Formula & Symmetry & System & Method & Remark & Result \\
\hline
free-standing InSe monolayer with Si at the In site & - & - & r2SCAN+rVV10 & depends on the cell's size; a lower bound, as the guest's own compounds aren't counted; not checked against measurements & formation energy at q = 0 under indium-rich conditions with diamond-cubic silicon as the Si source 1.89 eV; formation energy at q = 0 under selenium-rich conditions with diamond-cubic silicon as the Si source 0.69 eV \\
Al₃Ti (titanium trialuminide) & I4/mmm, No. 139 & Mg_Al defect, Wyckoff position 2b (Al), D0_22 phase & r2SCAN meta-GGA & not checked against measurements & relative formation energy of Mg (most stable site = 0) under extreme Al-rich conditions, at which a native defect forms at no energy cost 1.28 eV; relative formation energy of Mg (most stable site = 0) under extreme Ti-rich conditions, at which a native defect forms at no energy cost 0.00 eV; E_f − E_f,min for Mg sites at mid-range chemical potentials 0.00 eV \\
an O vacancy in amorphous In-Ga-Zn oxide (In:Ga:Zn = 1:3:6) & - & mean over O sites bonded to 3 Zn & r2SCAN meta-GGA & a learned potential made the glass; not checked against measurements & ΔE_site relative to the average oxygen site (charge +2) -0.31 eV \\
OH-terminated amorphous SiO₂ (4.1 OH nm⁻²) & - & reaction O-H* + Mo(cht)(CO)3 → O-Mo(CO)3(cht·H)* (Mo(cht)(CO)3 = tricarbonyl(cycloheptatriene)molybdenum), 1.45 nm² supercell & optB88-vdW//r2SCAN+rVV10 & r2SCAN+rVV10 missed its lab check on barriers; a lower path may exist; one patch of a glass that a learned potential made; the slab has a lower form & surface reaction barrier starting from the adsorbed state 1.13 eV; transition-state energy referenced to the reactants at infinite separation -0.26 eV \\
reaction Rh(cod)(Cp)* → Rh(cyclo[CH2CH2CHCHCH2CHCHCH])(Cp)* + H* on Rh(111) precovered with 10.2 H per nm² & - & 1.57 nm² cell, cod: 1,5-cyclooctadiene & rev-vdW-DF2 & this method missed its lab check on clean surfaces' barriers & forward activation barrier from the adsorbed reactant 0.79 eV; ETS(covered) − ETS(clean), both relative to the gas phase 0.14 eV \\
monoclinic hafnium oxide & - & As_O defect, charge 0, spin 1/2, on the O site with 3 Hf at a mean 2.08 Å, about C1 symmetry, nucleus: O with 4 Hf at 2.16 to 2.24 Å, 2.79 Å from the atom with the most spin & DD-PBE0 on HSE06 geometries & this charge is never the stable one & ¹⁷O isotropic hyperfine coupling constant -42.6 MHz; oxygen-17 anisotropic hyperfine constant b, defined by A∥ = a + 2b -10.1 MHz; ¹⁷O quadrupole coupling constant -0.51 MHz; site spin magnetisation (Voronoi-cell integration) 0.078 electrons \\
InAl₇N₈ & Cm, No. 8 & Ni_In defect, alloy with ordered site occupancies & r2SCAN with HSE06 band edges & less sure for a partly filled d or f shell; a charge may not be stable; the host's gap may be too narrow; this method missed its lab check & (2+/+) defect level above the top of the valence band 0.11 eV; (2+/+) defect level below the bottom of the conduction band 4.42 eV \\
Si(100)-(2×1) with two H per dimer, one on each dimer atom & - & reaction Si-H* + SiH3Cl → Si-SiH3* + HCl, 1.18 nm² supercell & ωB97M-V//r2SCAN+rVV10 & r2SCAN+rVV10 missed its lab check on barriers & surface reaction barrier starting from the adsorbed state 2.00 eV; transition-state energy referenced to the reactants at infinite separation 1.66 eV \\
P42/nmc tetragonal Hf₀.₂₅Zr₀.₇₅O₂, Sr on 3.12% of cation sites, compensating O vacancies on 1.56% of O sites & - & zero external stress, random alloy modelled by one Zr₂₄Hf₇SrO₆₃ SQS & DFT (PBEsol) & not checked against measurements; the tetragonal cell is distorted, and is tetragonal only on average & shortest lattice parameter of the pseudocubic cell 5.092 Å; intermediate pseudocubic lattice constant 5.093 Å; long-axis lattice parameter of the pseudocubic cell 5.156 Å \\
gaseous AlMe2Cl & - & name: chlorodimethylaluminium (DMAC) & CCSD(T)//ωB97X-D3(BJ) & not checked against measurements & adiabatic electron affinity (AEA) 0.36 eV; vertical electron detachment energy of the anion 1.27 eV \\
reaction SiN(C(CH3)(NCH(CH3)2))(CH(CH3)2)* → iPr-amd* + Si* on Cu(111) & - & iPr-amd: N,N'-diisopropylacetamidinate & RPBE//rev-vdW-DF2 & - & forward activation barrier from the adsorbed reactant 1.40 eV \\
the reaction SiF2N(CH3)2* → SiFN(CH3)2* + F* on Ni-terminated δ-Ni2Si(100) (axes b < a < c) & - & - & rev-vdW-DF2 & - & d(Si–F) at the transition state for the bond being cleaved 2.31 Å; abs(ν_imag) at the TS, rigid slab 157 cm^-1; net QTAIM charge on the adsorbate in the transition state -0.48 e; ΔZPE‡ (forward) -0.03 eV \\
bare (0001) β-Si₃N₄ & - & surface N atom (bonded to 2 Si, and to Al of the adsorbate; 0.3 Å below the adsorbate-free surface's top heavy atom) beside intact adsorbed AlMe2Cl, adsorbed at an areal density of 0.67/nm² & r2SCAN ΔSCF on r2SCAN+rVV10 geometries & its lab check passed, but had no case like this; the surface is metastable, as it has a lower form; at best metastable, as a reacted form is lower & binding energy Eb of the nitrogen 1s level with respect to the vacuum level of the surface without adsorbates (calibrated to one measured line) 403.00 eV; nitrogen 1s core-electron binding energy shift (ΔCEBE) from the same level in the substrate 0.36 eV; initial-state component of the N 1s binding energy shift with respect to the substrate line 0.23 eV; N 1s core-level shift from the substrate line (final-state part only) 0.13 eV \\
N vacancy close to the Si₃N₄/GaN interface for the two polar orientations of GaN & - & d = 3.9 Å from interface 1 into GaN, (0001) Ga-face of GaN abutting Si₃N₄, NN: 4 Ga & r2SCAN meta-GGA & one site in one model; the same calculation in HSE06 missed its lab check & disproportionation energy U_eff for 2 D^q → D^(q+1) + D^(q−1), q = +2 -0.03 eV; disproportionation energy U_eff for 2 D^q → D^(q+1) + D^(q−1), q = +1 2.25 eV; disproportionation energy U_eff for 2 D^q → D^(q+1) + D^(q−1), q = 0 0.35 eV \\
CH₃NH₂(ads) → CH₃NH(ads) + H(ads) on HfSi(210) (Si termination, b < c < a setting) & - & - & rev-vdW-DF2 & not checked against measurements & reaction energy at infinite separation of the adsorbed species 0.37 eV \\
Tl-doped Ge (Fd-3m, 3.4×10²⁰ cm⁻³, 0.781 at.% substitutional Tl) & - & periodic charge-neutral doping, pristine r2SCAN lattice constants, SOC not included, using the L-valley conduction band edge & LAK on r2SCAN geometries & not checked against measurements & band velocity at the Fermi surface normalized to the undoped band's (corrected for the dopant array's band folding) 0.95; fraction of spectral weight remaining in the unfolded band at the Fermi surface (FS) 80 %; relative Tl weight in the band's Fermi-surface states 4.9 %; pre-doping band weight on the replaced atom at EF 0.8 % \\
clean Mo(110) & - & tetrakis(dimethylamido)hafnium adsorbed on a full inhibitor layer of bis(dimethylamino)dimethylsilane (bound by SiMe2(NMe2)2 → SiC6H17N2* + ½ H2; 2.0 per nm²), less one molecule per cell,, 1.54 nm² supercell & transition-state theory on optB88-vdW//r2SCAN+rVV10 & not checked against measurements; the inhibitors move aside, over an unknown barrier; with estimated vibrations & Arrhenius activation energy for molecular desorption (250 °C) 1.40 eV; lg(k_des/s⁻¹), molecular desorption, T = 150 °C 6.4; lg(k_des/s⁻¹), molecular desorption, T = 250 °C 9.6; lg(k_des/s⁻¹), molecular desorption, T = 350 °C 11.8 \\
amorphous Al2O3 with 7.2 OH per nm² & - & reaction O-H* + B2H6 → O-B2H5* + H2, 1.11 nm² cell, gas at 10 Pa & transition-state theory on ωB97M-V//r2SCAN+rVV10 & r2SCAN+rVV10 missed its lab check on sticking probabilities; a higher saddle may lie on the way; includes a surface proton's move; one patch of a glass that a learned potential made; other bonds change too; the slab has a lower form & log10 of net reaction events per site per second at 150 °C, disregarding competing reactions -2.9; log10 of net reaction events per site per second at 250 °C, disregarding competing reactions -2.2; log10 of net reaction events per site per second at 350 °C, disregarding competing reactions -1.6; log10 of net reaction events per site per second at 450 °C, disregarding competing reactions -1.2 \\
one Cs atom on free-standing monolayer 1H-WS2 with two S vacancies, one in each face and as close as they can be & - & - & RPBE on r2SCAN+rVV10 geometries & the same calculation in r2SCAN+rVV10 missed its lab check & adsorption energy at the most stable site, relative to the isolated atom (positive = bound) 2.06 eV; ETS (through-sheet penetration, free atom = 0) 9.15 eV; lowest-energy-site energy with respect to an adatom on the pristine monolayer -1.17 eV; energy of the penetration transition state referenced to the adatom on the pristine sheet 10.04 eV \\
reaction Ru(acac)3* → Ru(acac)2* + acac* on Ru(0001) precovered with 0.6 acac per nm² & - & 1.59 nm² cell, acac: acetylacetonate & harmonic transition-state theory on r2SCAN+rVV10//rev-vdW-DF2 & the same calculation in rev-vdW-DF2 missed its lab check on clean surfaces' barriers; the barrier may be too high, as the path starts above the reactants' lowest state; any barrier to entering the layer is left out; DFT didn't follow the whole path; may be too fast, as any rise to the separated fragments isn't counted & log10 of the unblocked reaction probability per gas-surface encounter at 300 °C (no blocking by the layer) 0.0 \\
amorphous In-Ga-Zn-O (In:Ga:Zn = 2:1:1) & - & Ga atom (bonded to 4 O at 1.79 to 1.89 Å), melt-quench model no. 5, without defects & r2SCAN with semicore states & such values missed their lab check; a learned potential made the glass; the sign means little, as η is near 1 & C_Q(⁷¹Ga) 14.8 MHz \\
amorphous In-Ga oxide (In:Ga = 2:1) & - & In atom (bonded to 5 O at 2.03 to 2.46 Å), defect-free, quenched sample 1 & HSE06 on r2SCAN geometries & such values missed their lab check, which had only other elements; a learned potential made the glass & ¹¹⁵In C_Q 213 MHz \\
m-zirconia & - & Ti_Zr defect, Q = -2, S = 1, ~C1 & DD-PBE0 on HSE06 geometries & - & total net spin on oxygen atoms 0.27 electrons; total net spin on titanium atoms 1.55 electrons; total net spin on zirconium atoms 0.18 electrons \\
dissociation of an isolated WI₃ molecule into WI₂ and I⁻ upon capture of a free electron & - & - & CCSD(T)//ωB97X-D3(BJ) & not checked against measurements & Eth (thermochemical, 0 K) 0.06 eV \\
reaction cyclo[CH2CH2CHCHCH]* → CpH* + H* on Si/Ti-terminated C54-TiSi2(131) (axes a < b < c) & - & - & harmonic transition-state theory on rev-vdW-DF2 & this method missed its lab check on barriers & 200 °C forward rate constant, log10(k/s⁻¹) 9.5; 300 °C forward rate constant, log10(k/s⁻¹) 10.1; 400 °C forward rate constant, log10(k/s⁻¹) 10.6; log10 kb (s⁻¹ per site, unit coverages) at 300 °C 10.0 \\
a free-standing (111) film of 3 cation layers cut from brookite (Pbca) TiO2 & - & indexed on a 9.2 × 5.4 × 5.1 Å cell, bare & r2SCAN+rVV10 & not checked against measurements & mean surface M–(μ_2-O) bond distance 1.82 Å; mean Bader charge of 2-coordinate oxygen at the surface -1.06 e; mean surface M–(μ_3-O) bond distance 1.97 Å; mean Bader charge of 3-coordinate oxygen at the surface -1.19 e \\
layered hexagonal (held flat) GaN with Hf on 6.25% of the cation sites and compensating vacancies on 2.08% of the cation sites & - & stress-free, one quasi-random Ga44Hf3N48 cell & DFT (PBEsol) & not checked against measurements & energy referenced to the wurtzite polymorph 361.9 meV per formula unit \\
the gas-phase dissociation Si(NEtMe)(OMe)2⁻ → Si(NEtMe)(OMe) + OCH3⁻ & - & - & ωB97M-V//ωB97X-D3(BJ) & not checked against measurements & ΔE_diss(0 K) 2.52 eV \\
reaction HCl* → Cl* + H* on Si-terminated CoSi2(111) precovered with 2.0 Co(Cp) per nm² & - & surface cell area 1.49 nm² & harmonic transition-state theory on optB88-vdW//rev-vdW-DF2 & the same calculation in rev-vdW-DF2 missed its lab check on clean surfaces' barriers; the barrier may be too low, as DFT didn't follow the whole path; any barrier to entering the layer is left out & log10 of the unblocked reaction probability per gas-surface encounter at 300 °C (no blocking by the layer) 0.0 \\
monolayer SnS₂ on monolayer ZrS₂ in antiparallel AbC AcB stacking & - & sites labeled bottom to top, uppercase for anions and lowercase for cations, strained to the same lattice parameter & optB86b-vdW & not checked against measurements & VB edge position relative to E_vac on the upper side -6.553 eV; EC − E_vac,top -5.416 eV \\
amorphous InGaZnO₄ & - & interstitial H (charge 0; as H on metal; nearest metals Zn at 1.7 Å, In at 2.1 Å, In at 2.7 Å, In at 3.1 Å and Ga at 3.3 Å) & r2SCAN meta-GGA & not checked against measurements; a learned potential made the glass; the structure isn't a minimum in HSE06; this form is never the stable one in HSE06 & rms EPR linewidth ΔB_rms (whole pattern, In, Ga and H hyperfine structure) 25.8 mT; root-mean-square width of the entire electron spin resonance spectrum arising from indium, gallium and hydrogen hyperfine interactions (neglecting the nucleus that broadens it most) 17.9 mT; PR_spin (fraction of cell, ≈170 atoms) 0.042 \\
beta-gallium oxide & - & V_O–C_O complex, most stable geometry for each charge state & HSE06 hybrid DFT & its two charges lie on unlike sites or axes; not checked against measurements & (2+/0) defect level above the top of the valence band 2.79 eV; pressure derivative of the (+2/0) level position above the valence-band maximum 9 meV/GPa; pressure coefficient of EC − ε(+2/0) 37 meV/GPa \\